Q: What does rev-vdW-DF2 give for the reaction BHN(C(CH3)(NCH3))(CH3)* → Me-amd* + BH* on Ru(10-11) (Me-amd: N,N'-dimethylacetamidinate) (remark: not checked against measurements)?
A: The energy of reaction with all species adsorbed separately is -0.08 eV.

Q: What does rev-vdW-DF2//r2SCAN+rVV10 give for the etch step (*Ge)2(*GeF)GeF + H(g) → (*Ge)2GeHF + *GeF• (H• breaking the Ge-Ge dimer bond) on Ge(100)(2×1) with two F atoms per dimer (one on each Ge) (supercell cross-section 1.28 nm²) (remark: not checked against measurements)?
A: The energy of reaction (infinitely separated reactants to product) is -2.05 eV.

Q: What does r2SCAN+rVV10 give for the reaction O-H* + (O)2SiHCl* → (O)3SiH* + HCl (later ligand exchange; following O-H* + SiHCl3 → O-SiHCl2* + HCl and then O-H* + O-SiHCl2* → (O)2SiHCl* + HCl; the grafted Si is bonded to two O of the surface) on hydroxylated α-Al2O3(0001), with 15.3 bridging OH per nm² (1.37 nm² cell) (remark: not checked against measurements)?
A: The E_rxn to fully separated products is 0.89 eV.

Task: estimate the r2SCAN+rVV10//rev-vdW-DF2 result for Al(N(CH₃)₂)2(ads) + ZrBr₄(ads) → Al(N(CH₃)₂)2Br(ads) + ZrBr₃(ads) on Al-terminated D0₂₃-ZrAl₃(110) (remark: this method puts whole depositions too far uphill).
Answer: energy of reaction with all species adsorbed separately 0.34 eV

Task: estimate the rev-vdW-DF2//r2SCAN+rVV10 result for the etch step (*N)2Si(OH)2 + H2O(g) → (*N)Si(OH)3 + *NH (H2O breaking the Si-N back bond; once the site has reacted with 1 H2O) on amorphous Si₃N₄ surface terminated with 4.3 NH₂ and 4.3 NH per nm² (Si site with initial bond lengths Si-O 1.65, 1.66 Å and Si-N 1.74, 1.74 Å, breaking the 1.74 Å bond, 1.16 nm² cell) (remark: not checked against measurements; its edge-sharing tetrahedra may be unusually reactive; one patch of a glass that a learned potential made; one site of one small amorphous model; the surface is metastable, as it has a lower form).
Answer: energy of reaction (infinitely separated reactants to product) -0.40 eV

Q: What does optB88-vdW//rev-vdW-DF2 give for the reaction of adsorbed Ni(CH₂CHCH₂)₂ with adsorbed H to give adsorbed Ni(CH₂CHCH₂) and adsorbed CH₃CHCH₂ on Ni-terminated δ-Ni₂Si(100), indexed with b < a < c (remark: this method puts whole depositions too far uphill)?
A: The energy of reaction with all species adsorbed separately is -0.64 eV.

Task: estimate the PBE0-D3(BJ) on r2SCAN+rVV10 geometries result for the reaction Zn-O + H2 → Zn-H + H-O of one molecule with one Zn-O bond in ZnSnO₃ in non-crystalline form (3-bond average, typical sites) (remark: the same calculation in r2SCAN+rVV10 missed its lab check on reaction energies; a learned potential made the glass; the search is unsure in glasses with a metal; reducing the cations instead may be far more favourable; at some sites the attacked bond doesn't fully break; at some sites the energy may include a settling of the glass).
Answer: energy of the product minus that of the free molecule plus the empty glass 1.29 eV

Q: What does rev-vdW-DF2//r2SCAN+rVV10 give for the etch step XeF2(g) → F (on 1 Mo) + XeF (near the surface, with no covalent bond to it) (XeF2 breaking its Xe-F bond) on bare (001) face of beta-phase Mo₂N (1.44 nm^2 surface supercell) (remark: not checked against measurements; its electronic state is in doubt; r2SCAN+rVV10's magnetism here may be an artefact; the surface is metastable, as it has a lower form)?
A: The product energy with respect to the separated reactants is -3.62 eV.

Q: What does r2SCAN+rVV10 give for the reaction Si-C + CH3OH → Si-OCH3 + H-C of one molecule with one Si-C bond in silicon oxycarbide (amorphous, 9 at% C, 0 at% H, model formula Si₄₂C₁₀O₆₄) (3-bond average, typical sites) (remark: this method missed its lab check on reaction energies; the glass is a bond-switching model)?
A: The energy of the product minus that of the free molecule plus the empty glass is 0.68 eV.

Task: estimate the optB88-vdW//rev-vdW-DF2 result for the reaction Co(iPr-amd)2* → Co(iPr-amd)* + iPr-amd* on Co/Si-terminated CoSi2(110) (iPr-amd: N,N'-diisopropylacetamidinate) (remark: this method puts whole depositions too far uphill).
Answer: energy of reaction with all species adsorbed separately -2.94 eV

Task: estimate the r2SCAN+rVV10//rev-vdW-DF2 result for the reaction Hf(MeCp)2* → Hf(cyclo[C(CH2)CHCHCHCH])(MeCp)* + H* on Hf/N-terminated HfN(100) (remark: this method puts whole depositions too far uphill; an adsorbate's ring lies on the surface, and has nearly left its metal).
Answer: energy of reaction with all species adsorbed separately -1.26 eV

Q: What does r2SCAN on r2SCAN+rVV10 geometries give for the reaction P-O + CH3OH → P-OCH3 + H-O of one molecule with one P-O bond in phosphosilicate glass (PSG) with P:Si = 1:8 (Si₃₂P₄O₇₄ model) (at one 1.59 Å bond of the attacked PO4 unit, selected for low transition-state energy, the leaving O bridging 1 P and 1 Si at an angle of 136°) (remark: the same calculation in r2SCAN+rVV10 missed its lab check on reaction energies; the glass is a bond-switching model)?
A: The energy of the product minus that of the free molecule plus the empty glass is -0.49 eV.